Relaxed structures from a DFT study of interstitial Cu near the interface of HfO2/SiO2 on Si(001) (model 2)

They can include metastable forms and reference structures, such as a clean host or a free molecule. Learned potentials proposed many of the starting structures, and made any amorphous part.

A periodic cell (CuH4Hf33O130Si122, charge +1), relaxed in r2SCAN:
290
Lattice="10.8885 0 0 0 10.8885 0 -0.2638 -0.329 39.0348" pbc="T T T"
O 7.95 8.005 0.184
O 2.732 8.067 0.266
O 2.665 2.584 0.354
Si 7.371 1.654 0.63
Si 1.636 6.903 0.639
Si 9.024 9.192 0.56
Si 8.985 3.458 0.728
Si 6.843 6.903 0.689
Si 1.577 1.433 0.764
Si 3.725 3.73 0.832
Si 3.834 9.194 0.75
Si 5.465 2.538 1.848
Si 10.766 8.042 1.755
Si 8.03 5.255 1.911
Si 10.77 2.542 1.973
Si 8.087 10.775 2.034
Si 2.603 5.322 2.106
Si 5.363 8.044 2.088
Si 2.672 10.734 2.056
Si 9.455 6.651 3.214
Si 4.095 1.219 3.316
Si 6.694 3.929 3.322
Si 1.214 9.35 3.279
Si 9.511 1.156 3.394
Si 1.195 3.947 3.369
Si 4.022 6.641 3.418
Si 6.696 9.449 3.4
Si 2.661 2.581 4.645
Si 8.105 8.016 4.636
Si 8.091 2.562 4.665
Si 5.364 5.258 4.736
Si 10.75 5.324 4.695
Si 2.599 8.018 4.674
Si 10.833 10.687 4.737
Si 5.345 10.766 4.768
Si 1.321 1.2 6.028
Si 9.417 3.934 6.049
Si 1.259 6.656 6.045
Si 6.742 6.653 6.027
Si 6.738 1.232 6.071
Si 3.984 3.919 6.076
Si 9.441 9.346 6.066
Si 3.957 9.372 6.058
Si 5.374 2.577 7.429
Si 10.82 2.562 7.369
Si 2.619 5.299 7.409
Si 8.07 5.294 7.411
Si 5.347 7.997 7.381
Si 10.804 7.995 7.424
Si 2.629 10.735 7.43
Si 8.077 10.73 7.41
Si 9.453 1.212 8.747
Si 6.708 9.349 8.749
Si 4.013 1.199 8.759
Si 1.267 3.925 8.755
Si 6.723 3.951 8.797
Si 9.436 6.637 8.771
Si 3.986 6.655 8.777
Si 1.263 9.365 8.785
Si 2.655 2.573 10.089
Si 8.132 2.599 10.13
Si 5.344 5.301 10.148
Si 10.777 5.266 10.121
Si 8.071 7.994 10.12
Si 5.357 10.71 10.103
Si 10.753 10.702 10.117
Si 2.634 8.021 10.158
Si 1.261 1.197 11.376
Si 6.758 1.184 11.398
Si 4.004 3.909 11.492
Si 1.224 6.634 11.468
Si 6.725 6.651 11.506
Si 9.393 9.346 11.518
Si 4.015 9.388 11.519
Si 9.467 3.952 11.571
Si 2.579 -0.105 12.776
Si 0.015 2.528 12.819
Si 5.433 2.506 12.769
Si 2.595 5.281 12.8
Si 8.03 10.75 12.847
Si 8.039 5.302 12.935
Si 5.419 8.047 12.878
Si 10.735 7.953 12.872
Si 9.487 1.188 14.125
Si 3.961 1.264 14.105
Si 4.003 6.635 14.098
Si 1.253 9.37 14.11
Si 6.713 3.821 14.249
Si 1.36 3.862 14.244
Si 6.662 9.492 14.333
Si 9.335 6.698 14.368
Si 4.95 4.91 15.333
Si 3.38 3.131 15.44
Si 10.516 4.93 15.389
Si 2.808 8.177 15.369
Si 8.36 2.658 15.543
Si 10.642 10.547 15.458
Si 4.87 10.55 15.551
Si 8.277 8.468 15.705
O 9.404 3.856 15.92
O 3.867 9.303 15.922
O 9.52 9.481 16.042
H 0.403 0.297 16.637
O 2.097 7.454 16.645
O 0.407 5.342 16.74
H 5.251 5.26 16.752
O 8.027 1.878 16.943
O 5.052 0.405 17.005
O 3.789 2.726 17.013
O 7.561 8.309 17.197
Si 1.173 6.482 17.518
Si 4.639 1.69 17.916
O 0.017 7.392 18.192
Si 7.59 1.448 18.441
O 7.558 10.698 18.529
O 6.073 2.062 18.626
O 2.099 5.632 18.552
Si 7.569 9.087 18.622
O 3.889 7.417 19.095
O 3.574 1.484 19.156
O 4.159 9.949 19.416
O 8.64 2.016 19.549
O 6.324 8.518 19.53
O 8.87 8.578 19.468
Si 10.344 7.901 19.599
Si 3.059 6.169 19.713
Si 4.75 8.53 19.886
Si 3.633 0.324 20.243
O 4.155 5.131 20.251
O 0.565 8.776 20.318
O 9.98 6.581 20.543
O 10.475 3.769 20.586
O 6.766 5.785 20.74
Si 9.646 2.362 20.797
O 2.022 6.559 20.932
O 2.23 -0.138 20.971
O 10.727 1.115 20.986
Si 5.41 5.09 21.265
O 4.246 8.357 21.444
O 4.583 0.69 21.486
Hf 8.251 6.71 21.637
O 5.588 3.542 21.664
Hf 1.963 8.502 21.72
Hf 0.238 5.233 21.804
O 6.994 10.484 21.777
Si 1.008 0.525 21.923
O 8.787 2.403 22.188
O 9.097 8.657 22.271
Si 5.672 0.22 22.538
O 6.805 7.935 22.612
Si 7.674 9.333 22.704
O 0.676 10.004 22.711
O 9.159 5.437 22.759
O 5.071 5.73 22.787
O 1.64 1.583 22.927
O 0.564 7.333 22.98
O -0.018 3.749 23.102
O 2.052 5.001 23.129
O 6.05 1.487 23.497
O 2.904 8.181 23.539
Hf 5.396 3.553 23.596
Hf 4.909 7.72 23.604
O 5.341 9.966 23.676
Hf 9.103 3.307 23.909
Hf 10.385 8.825 24.013
Hf 1.612 3.182 24.126
O 8.028 9.955 24.163
O 3.688 2.8 24.318
O 7.192 3.975 24.275
Hf 1.964 6.534 24.462
O 8.964 7.675 24.964
Hf 6.661 0.381 25.25
O -0.133 2.393 25.211
O 3.817 6.528 25.18
O 8.26 1.843 25.274
O 6.143 7.504 25.259
O 0.663 5.205 25.372
O 0.037 10.223 25.418
O 0.664 7.806 25.624
O 5.225 4.363 25.858
O 9.096 4.46 25.921
Hf 9.976 6.31 26.122
O 5.835 1.935 26.211
O 2.045 3.307 26.153
Hf 9.805 0.816 26.291
Hf 3.932 2.738 26.406
Hf 7.174 3.583 26.386
Hf 7.542 8.549 26.379
O 5.687 10.021 26.447
O 8.205 10.485 26.585
Hf 5.177 6.293 26.737
Hf 0.228 3.686 27.025
Hf 1.18 9.377 27.112
O 3.088 8.801 27.234
O 3.351 0.969 27.285
O 6.847 5.215 27.536
O 8.983 7.545 27.47
O 9.752 2.296 27.697
O 6.314 7.758 27.8
O 0.098 0.027 27.885
O -0.181 5.521 27.877
Hf 4.49 10.129 28.13
O 7.277 2.79 28.312
O 3.887 3.511 28.314
O 3.842 6.216 28.252
O 1.129 2.712 28.545
O 0.757 7.993 28.476
O 6.491 10.117 29.053
Hf 2.926 1.899 29.177
Hf 9.95 7.091 29.282
Hf 2.729 7.74 29.285
O 2.367 10.015 29.269
Hf 10.552 1.355 29.44
O 4.632 0.832 29.457
Hf 6.64 1.247 29.537
Hf 7.179 4.496 29.495
O 8.649 0.739 29.647
O 4.495 8.603 29.637
O 8.887 5.409 29.76
Hf 6.447 8.128 29.815
Hf 4.14 4.817 29.974
O 5.954 6.039 29.985
O 8.59 8.421 30.065
O 5.656 3.202 30.246
O 1.552 1.24 30.511
O 2.747 6.064 30.546
O 2.906 3.313 30.8
O 10.533 10.476 30.842
O 10.511 2.824 31.046
O -0.152 6.4 31.002
O 1.76 8.205 31.095
Hf 1.645 10.171 31.2
Hf 8.552 10.288 31.237
O 7.835 3.796 31.405
O 7.023 1.12 31.491
Hf 9.719 4.693 31.576
O 6.8 9.156 31.65
Hf 1.415 2.736 32.012
O 4.977 4.761 32.128
Hf 6.156 2.891 32.222
O 3.341 10.166 32.225
Hf 1.547 6.519 32.275
O 0.803 4.573 32.499
O 4.63 1.569 32.604
O 5.33 7.462 32.66
O 1.279 0.774 32.962
Si 6.221 8.736 33.114
Si 4.26 0.116 33.195
Si 4.742 6.016 33.163
O 8.849 10.352 33.219
O 8.999 5.343 33.284
O 3.174 6.197 33.392
O 0.535 7.523 33.632
O 5.434 10.026 33.73
O 7.428 8.408 34.148
O 6.223 3.166 34.307
O 1.669 2.689 34.425
Si 1.799 1.016 34.47
O 5.656 5.748 34.467
O 3.395 0.609 34.599
Si 8.547 9.541 34.593
Si 9.234 5.111 34.852
Cu 4.794 2.022 34.973
O 10.225 3.816 35.008
Si -0.016 7.625 35.131
Si 6.324 4.51 35.238
O 9.914 8.929 35.227
Si 0.826 3.601 35.569
O 7.854 4.79 35.629
O 9.93 6.37 35.558
O 0.955 0.405 35.68
O 1.626 4.951 35.798
O 7.875 10.394 35.814
O 1.267 7.56 36.151
O 5.404 4.275 36.536
Si 1.907 6.21 36.801
O 0.765 2.669 36.882
O 9.585 1.034 36.989
Si 0.296 1.115 37.01
O 3.53 6.247 36.958
Si 8.378 -0.019 37.28
Si 4.64 5.242 37.603
O 7.17 0.731 38.087
O 1.131 5.887 38.195
O 9.001 9.655 38.169
O 0.864 0.451 38.352
H 9.102 3.492 38.369
O 5.767 6.082 38.386
O 3.875 4.172 38.504
H 4.191 9.454 38.568

A periodic cell (CuH4Hf33O130Si122, charge +1), relaxed in r2SCAN:
290
Lattice="10.8885 0 0 0 10.8885 0 -0.2638 -0.329 39.0348" pbc="T T T"
O 7.962 8.004 0.182
O 2.751 8.083 0.239
O 2.668 2.587 0.337
Si 7.351 1.646 0.639
Si 1.658 6.915 0.601
Si 9.029 9.196 0.558
Si 1.578 1.438 0.742
Si 8.974 3.452 0.723
Si 6.859 6.896 0.685
Si 3.853 9.205 0.735
Si 3.742 3.727 0.796
Si 10.781 8.041 1.735
Si 5.463 2.542 1.852
Si 8.038 5.252 1.915
Si 10.773 2.545 1.96
Si 2.676 10.739 2.037
Si 8.092 10.775 2.038
Si 2.619 5.326 2.067
Si 5.373 8.045 2.075
Si 9.469 6.653 3.204
Si 4.093 1.22 3.31
Si 6.696 3.932 3.323
Si 1.208 3.955 3.344
Si 1.223 9.352 3.263
Si 9.519 1.16 3.389
Si 4.027 6.642 3.4
Si 6.701 9.446 3.397
Si 2.663 2.587 4.635
Si 8.115 8.016 4.629
Si 8.097 2.564 4.661
Si 5.365 5.263 4.729
Si 10.764 5.325 4.683
Si 2.607 8.019 4.661
Si 10.842 10.688 4.727
Si 5.349 10.766 4.761
Si 1.326 1.203 6.02
Si 9.427 3.937 6.039
Si 1.268 6.659 6.037
Si 6.748 6.656 6.02
Si 6.742 1.233 6.065
Si 3.988 3.922 6.07
Si 9.448 9.349 6.059
Si 3.962 9.373 6.051
Si 5.379 2.58 7.423
Si 10.826 2.564 7.363
Si 2.625 5.303 7.405
Si 8.077 5.296 7.404
Si 5.354 8 7.376
Si 10.811 7.998 7.418
Si 2.635 10.738 7.423
Si 8.083 10.732 7.404
Si 9.458 1.215 8.743
Si 6.714 9.352 8.746
Si 4.019 1.201 8.755
Si 1.272 3.927 8.751
Si 6.73 3.954 8.791
Si 9.442 6.64 8.766
Si 3.994 6.658 8.773
Si 1.269 9.369 8.78
Si 2.661 2.575 10.086
Si 8.137 2.601 10.127
Si 5.352 5.303 10.144
Si 10.783 5.269 10.117
Si 8.078 7.996 10.117
Si 5.362 10.713 10.1
Si 10.759 10.705 10.115
Si 2.64 8.024 10.155
Si 1.267 1.2 11.376
Si 6.763 1.187 11.396
Si 4.011 3.911 11.489
Si 1.23 6.636 11.465
Si 6.732 6.653 11.505
Si 9.399 9.348 11.517
Si 4.021 9.391 11.517
Si 9.473 3.955 11.569
Si 2.585 -0.103 12.777
Si 0.02 2.532 12.82
Si 5.439 2.508 12.769
Si 2.601 5.284 12.798
Si 8.036 10.753 12.847
Si 8.045 5.305 12.935
Si 5.424 8.05 12.878
Si 10.741 7.956 12.871
Si 9.492 1.192 14.127
Si 3.967 1.267 14.108
Si 4.008 6.636 14.1
Si 1.258 9.372 14.112
Si 1.366 3.867 14.246
Si 6.72 3.824 14.25
Si 6.666 9.496 14.334
Si 9.341 6.701 14.371
Si 4.955 4.91 15.335
Si 3.384 3.132 15.443
Si 10.524 4.935 15.394
Si 2.813 8.178 15.372
Si 8.367 2.663 15.546
Si 10.648 10.55 15.459
Si 4.874 10.553 15.555
Si 8.281 8.473 15.707
O 9.413 3.86 15.926
O 3.872 9.304 15.925
O 9.525 9.485 16.046
H 0.408 0.298 16.639
O 0.414 5.348 16.748
O 2.108 7.457 16.655
H 5.256 5.26 16.754
O 8.033 1.886 16.949
O 5.052 0.404 17.014
O 3.788 2.725 17.018
O 7.564 8.318 17.201
Si 1.18 6.49 17.527
Si 4.64 1.692 17.921
O 0.025 7.402 18.202
Si 7.592 1.456 18.445
O 7.564 10.706 18.538
O 6.074 2.067 18.631
O 2.098 5.645 18.573
Si 7.574 9.094 18.626
O 3.889 7.431 19.126
O 3.58 1.49 19.169
O 4.173 9.958 19.447
O 6.332 8.521 19.54
O 8.876 8.586 19.471
O 8.637 2.031 19.558
Si 10.349 7.909 19.607
Si 3.055 6.181 19.736
Si 4.762 8.538 19.912
Si 3.634 0.335 20.261
O 4.147 5.141 20.277
O 0.57 8.78 20.333
O 10.478 3.781 20.602
O 9.982 6.588 20.552
Si 9.643 2.376 20.805
O 6.759 5.803 20.756
O 2.226 -0.128 20.98
O 10.718 1.124 20.994
O 2.019 6.571 20.958
Si 5.408 5.102 21.284
O 4.568 0.701 21.518
O 4.266 8.366 21.474
Hf 8.25 6.725 21.646
O 5.589 3.555 21.683
Hf 1.958 8.516 21.745
Hf 0.236 5.248 21.817
O 6.985 10.489 21.754
Si 1.002 0.538 21.929
O 8.785 2.425 22.198
O 9.109 8.656 22.256
Si 5.686 0.237 22.541
O 6.822 7.961 22.642
Si 7.699 9.361 22.687
O 0.672 10.02 22.723
O 9.153 5.454 22.775
O 5.076 5.744 22.808
O 1.631 1.602 22.927
O 0.563 7.359 23.009
O -0.022 3.773 23.122
O 2.05 5.021 23.154
O 6.076 1.504 23.494
Hf 5.398 3.547 23.615
Hf 4.92 7.715 23.618
O 2.918 8.194 23.564
O 5.388 9.997 23.708
Hf 9.095 3.328 23.919
Hf 10.366 8.856 24.035
Hf 1.615 3.195 24.131
O 8.114 10.034 24.106
O 3.686 2.786 24.321
O 7.184 3.989 24.307
Hf 1.958 6.556 24.486
O 8.95 7.712 24.998
Hf 6.672 0.363 25.239
O -0.137 2.409 25.218
O 3.819 6.518 25.191
O 8.253 1.851 25.277
O 6.149 7.481 25.289
O 0.653 5.23 25.395
O 0.07 10.251 25.427
O 0.659 7.831 25.661
O 5.216 4.321 25.894
O 9.093 4.472 25.943
Hf 9.963 6.33 26.136
O 5.835 1.898 26.219
O 2.045 3.324 26.154
Hf 9.797 0.82 26.274
Hf 3.911 2.67 26.415
Hf 7.172 3.555 26.417
Hf 7.5 8.537 26.444
O 5.711 9.978 26.453
O 8.205 10.47 26.567
Hf 5.173 6.245 26.742
Hf 0.215 3.701 27.019
Hf 1.199 9.419 27.137
O 3.295 0.868 27.189
O 3.084 8.723 27.299
O 8.969 7.555 27.497
O 6.846 5.195 27.562
O 9.705 2.31 27.681
O 0.038 0.026 27.891
O -0.186 5.545 27.899
O 6.27 7.72 27.857
Hf 4.507 10.073 28.13
O 3.821 6.093 28.242
O 3.841 3.365 28.335
O 7.238 2.773 28.354
O 1.1 2.678 28.511
O 0.77 8.053 28.531
Hf 2.805 1.689 29.13
O 6.451 10.064 29.106
Hf 2.74 7.6 29.245
O 2.376 10.244 29.214
Hf 9.93 7.122 29.291
O 4.638 0.843 29.358
Hf 10.458 1.362 29.419
Hf 7.154 4.485 29.536
Hf 6.599 1.238 29.581
O 4.428 8.56 29.65
O 8.594 0.704 29.677
O 8.836 5.475 29.791
Hf 6.382 8.074 29.886
Hf 4.084 4.642 29.96
O 5.861 5.957 30.052
O 8.52 8.38 30.09
O 5.658 3.179 30.33
O 1.378 1.231 30.497
O 2.706 5.945 30.525
O 2.888 3.148 30.802
O 10.502 10.365 30.81
O 10.426 2.88 30.981
O -0.142 6.463 31.009
O 1.923 8.211 31.08
Hf 1.634 10.175 31.165
Hf 8.532 10.226 31.248
O 7.86 3.805 31.407
O 6.976 1.064 31.543
Hf 9.707 4.753 31.579
O 6.758 9.14 31.68
Hf 1.308 2.703 31.962
O 3.382 10.513 32.026
Hf 6.277 2.838 32.33
O 4.833 4.61 32.319
Hf 1.567 6.533 32.256
O 0.803 4.581 32.471
O 5.349 7.389 32.624
O 1.104 0.808 32.942
O 4.7 1.665 33.041
Si 6.174 8.706 33.138
Si 4.736 5.995 33.239
O 8.845 10.31 33.218
Si 4.183 0.142 33.31
O 9.017 5.387 33.298
O 3.164 6.214 33.441
Cu 3.619 3.302 33.541
O 0.598 7.618 33.585
O 5.286 9.923 33.732
O 6.608 3.33 34.207
O 7.387 8.417 34.176
Si 1.675 0.944 34.45
O 1.774 2.671 34.455
O 5.676 5.781 34.523
O 3.134 0.298 34.573
Si 8.544 9.523 34.607
Si 9.297 5.141 34.861
O 10.276 3.818 34.961
Si 0.066 7.659 35.1
Si 6.455 4.549 35.243
O 9.917 8.899 35.221
O 10.092 6.357 35.526
O 0.727 0.47 35.639
Si 0.862 3.61 35.574
O 7.944 4.954 35.717
O 1.695 4.944 35.768
O 7.906 10.404 35.819
O 1.371 7.581 36.095
O 5.501 4.255 36.508
Si 1.978 6.22 36.765
O 0.745 2.704 36.895
O 3.598 6.22 36.925
Si 0.214 1.168 37.029
O 9.505 1.118 37.09
Si 8.343 -0.004 37.305
Si 4.707 5.201 37.565
O 7.109 0.692 38.111
O 1.173 5.91 38.146
O 8.999 9.667 38.17
O 0.847 0.472 38.326
H 9.085 3.513 38.371
O 5.8 6.053 38.385
O 3.918 4.136 38.457
H 4.216 9.472 38.56

A periodic cell (CuH4Hf33O130Si122, net moment 1 μB), relaxed in r2SCAN:
290
Lattice="10.8885 0 0 0 10.8885 0 -0.2638 -0.329 39.0348" pbc="T T T"
O 7.94 7.933 0.125
O 2.727 8.041 0.2
O 2.662 2.519 0.316
Si 8.997 9.131 0.533
Si 6.854 6.811 0.639
Si 1.637 6.874 0.589
Si 1.571 1.378 0.747
Si 7.335 1.598 0.65
Si 8.963 3.396 0.727
Si 3.832 9.154 0.719
Si 3.747 3.648 0.772
Si 10.758 7.992 1.718
Si 5.455 2.484 1.861
Si 8.025 5.197 1.908
Si 10.766 2.486 1.951
Si 2.623 5.274 2.02
Si 5.361 7.971 2.024
Si 2.667 10.68 2.036
Si 8.079 10.712 2.022
Si 9.458 6.601 3.192
Si 4.086 1.16 3.31
Si 1.214 3.902 3.317
Si 6.685 3.881 3.322
Si 1.206 9.296 3.253
Si 9.508 1.101 3.376
Si 4.019 6.586 3.374
Si 6.688 9.373 3.368
Si 2.658 2.537 4.615
Si 8.09 2.508 4.639
Si 2.597 7.963 4.632
Si 8.107 7.96 4.608
Si 5.353 5.217 4.713
Si 10.766 5.271 4.655
Si 10.833 10.636 4.713
Si 5.346 10.699 4.74
Si 1.32 1.156 6.002
Si 6.737 1.177 6.043
Si 9.424 3.883 6.015
Si 1.263 6.608 6.016
Si 6.741 6.607 6.003
Si 3.951 9.315 6.03
Si 9.438 9.295 6.041
Si 3.979 3.872 6.053
Si 10.822 2.517 7.338
Si 5.374 2.528 7.393
Si 8.075 5.246 7.375
Si 2.619 5.253 7.381
Si 5.346 7.949 7.352
Si 10.805 7.948 7.39
Si 2.63 10.688 7.396
Si 8.078 10.682 7.38
Si 4.013 1.153 8.729
Si 9.453 1.169 8.718
Si 1.267 3.88 8.729
Si 9.436 6.592 8.74
Si 6.709 9.302 8.721
Si 6.728 3.902 8.764
Si 3.986 6.609 8.751
Si 1.265 9.32 8.754
Si 2.659 2.531 10.056
Si 8.136 2.556 10.097
Si 10.778 5.224 10.088
Si 5.348 5.254 10.113
Si 2.636 7.98 10.124
Si 8.074 7.951 10.086
Si 5.359 10.667 10.069
Si 10.755 10.659 10.085
Si 1.262 1.159 11.347
Si 6.76 1.142 11.366
Si 1.223 6.596 11.436
Si 4.008 3.866 11.464
Si 9.469 3.913 11.542
Si 6.727 6.609 11.476
Si 4.016 9.349 11.487
Si 9.393 9.305 11.488
Si 5.44 2.465 12.736
Si 2.583 10.744 12.742
Si 0.018 2.495 12.789
Si 2.597 5.244 12.761
Si 10.735 7.916 12.838
Si 5.42 8.01 12.844
Si 8.033 10.712 12.815
Si 8.044 5.264 12.904
Si 3.964 1.226 14.075
Si 9.489 1.153 14.096
Si 4.001 6.6 14.066
Si 1.254 9.331 14.078
Si 1.368 3.83 14.216
Si 6.722 3.779 14.22
Si 9.337 6.663 14.343
Si 6.662 9.456 14.305
Si 4.955 4.874 15.292
Si 2.811 8.145 15.339
Si 3.386 3.098 15.397
Si 10.528 4.902 15.366
Si 10.646 10.51 15.422
Si 8.375 2.628 15.52
Si 4.871 10.515 15.524
Si 8.279 8.44 15.681
O 9.422 3.823 15.906
O 3.867 9.27 15.907
O 9.524 9.451 16.028
H 0.41 0.261 16.6
O 2.106 7.43 16.633
H 5.258 5.226 16.712
O 0.399 5.33 16.733
O 8.054 1.863 16.94
O 5.058 0.367 16.989
O 3.796 2.694 16.979
O 7.567 8.3 17.191
Si 1.176 6.468 17.503
Si 4.647 1.665 17.882
O 0.031 7.386 18.197
Si 7.601 1.439 18.431
O 7.582 10.688 18.54
O 6.078 2.039 18.605
O 2.093 5.628 18.562
Si 7.571 9.076 18.611
O 3.585 1.483 19.138
O 3.88 7.422 19.11
O 4.156 9.952 19.435
O 6.321 8.52 19.53
O 8.859 8.549 19.479
O 8.631 2.02 19.563
Si 10.351 7.9 19.594
Si 3.046 6.174 19.722
Si 4.749 8.533 19.895
Si 3.636 0.341 20.241
O 4.141 5.146 20.287
O 0.557 8.788 20.324
O 10.469 3.781 20.609
O 9.988 6.59 20.556
Si 9.635 2.375 20.81
O 6.75 5.805 20.773
O 2.008 6.57 20.943
O 2.229 -0.11 20.975
O 10.719 1.131 21.009
Si 5.394 5.112 21.304
O 4.579 0.716 21.49
O 4.246 8.363 21.456
Hf 8.244 6.747 21.63
O 5.573 3.567 21.714
Hf 1.961 8.518 21.723
Hf 0.231 5.253 21.817
O 6.987 10.515 21.807
Si 1.012 0.548 21.935
O 8.782 2.43 22.208
O 9.087 8.697 22.295
Si 5.655 0.248 22.556
O 6.799 7.96 22.629
Si 7.659 9.361 22.735
O 0.687 10.023 22.719
O 9.143 5.471 22.761
O 5.058 5.758 22.825
O 1.634 1.61 22.943
O 0.561 7.354 22.999
O -0.026 3.787 23.135
O 2.056 5.023 23.158
O 6.029 1.513 23.521
O 2.898 8.202 23.549
Hf 5.384 3.586 23.647
Hf 4.904 7.753 23.625
O 5.314 9.99 23.685
Hf 9.087 3.344 23.924
Hf 10.381 8.848 24.016
Hf 1.611 3.207 24.149
O 7.991 9.976 24.202
O 7.186 4.015 24.315
O 3.679 2.836 24.366
Hf 1.967 6.561 24.481
O 8.956 7.709 24.977
O -0.133 2.432 25.242
O 3.815 6.579 25.218
Hf 6.642 0.426 25.276
O 8.253 1.88 25.286
O 6.145 7.542 25.286
O 0.644 5.258 25.39
O 0.017 10.262 25.419
O 0.674 7.851 25.66
O 5.227 4.401 25.915
O 9.102 4.488 25.959
Hf 9.961 6.35 26.133
O 5.828 1.981 26.239
O 2.035 3.38 26.176
Hf 9.794 0.856 26.302
Hf 7.176 3.613 26.436
Hf 7.541 8.603 26.402
Hf 3.908 2.77 26.479
O 5.68 10.047 26.459
O 8.188 10.543 26.618
Hf 5.205 6.327 26.761
Hf 0.218 3.73 27.046
Hf 1.146 9.412 27.1
O 3.318 0.985 27.242
O 3.047 8.865 27.331
O 9.038 7.653 27.48
O 6.885 5.272 27.553
O 9.73 2.326 27.723
O 6.341 7.802 27.844
O 0.053 0.048 27.902
O -0.165 5.59 27.898
Hf 4.504 10.207 28.155
O 3.851 6.22 28.259
O 7.278 2.846 28.371
O 3.822 3.492 28.384
O 1.114 2.726 28.552
O 0.805 8.102 28.576
O 6.475 10.171 29.106
Hf 2.839 1.795 29.223
Hf 9.967 7.147 29.287
Hf 2.765 7.698 29.273
O 2.479 10.414 29.325
O 4.688 0.98 29.355
Hf 10.517 1.396 29.465
Hf 7.178 4.572 29.535
Hf 6.631 1.322 29.64
O 4.461 8.662 29.639
O 8.638 0.801 29.846
O 8.901 5.491 29.788
Hf 6.408 8.183 29.87
Hf 4.11 4.757 30.019
O 5.914 6.08 30.006
O 8.561 8.417 30.1
O 5.669 3.295 30.299
O 2.677 6.03 30.516
O 1.395 1.34 30.576
O 10.607 10.366 30.769
O 2.928 3.237 30.9
O -0.134 6.545 31.036
O 10.462 2.937 31.069
O 2.026 8.32 31.149
Hf 1.747 10.288 31.242
Hf 8.665 10.208 31.253
O 7.853 3.901 31.425
O 6.819 1.227 31.599
Hf 9.721 4.809 31.617
O 6.799 9.269 31.674
O 3.511 -0.05 32.037
Hf 1.344 2.779 32.072
O 4.948 4.815 32.198
Hf 6.206 3.012 32.322
Hf 1.581 6.615 32.276
O 0.814 4.665 32.519
O 5.372 7.512 32.581
O 1.092 0.738 32.94
Si 6.199 8.812 33.119
Si 4.755 6.111 33.181
O 8.926 10.348 33.222
O 9.031 5.469 33.338
Si 4.231 0.274 33.43
O 3.193 6.326 33.411
O 4.818 1.801 33.478
O 0.622 7.716 33.603
O 5.291 9.984 33.774
O 6.81 3.557 34.142
O 7.418 8.481 34.143
O 1.549 2.624 34.407
Si 1.597 0.92 34.462
O 5.657 5.933 34.515
O 3.084 0.323 34.625
Si 8.581 9.565 34.607
Si 9.289 5.236 34.906
O 10.167 3.86 35.06
Si 0.109 7.715 35.122
Cu 4.778 2.731 35.159
Si 6.509 4.741 35.178
O 9.933 8.934 35.257
Si 0.782 3.585 35.575
O 10.148 6.412 35.551
O 0.672 0.409 35.656
O 1.655 4.905 35.754
O 7.92 5.194 35.785
O 7.908 10.441 35.801
O 1.423 7.577 36.101
O 5.444 4.191 36.339
Si 1.951 6.173 36.757
O 0.723 2.664 36.893
O 3.575 6.128 36.938
Si 0.192 1.129 37.048
O 9.484 1.102 37.139
Si 8.32 -0.022 37.315
Si 4.684 5.103 37.536
O 7.069 0.663 38.102
O 1.137 5.869 38.129
O 8.955 9.618 38.146
O 0.841 0.416 38.325
O 5.84 5.901 38.309
H 9.064 3.47 38.375
O 3.972 3.954 38.376
H 4.191 9.431 38.544
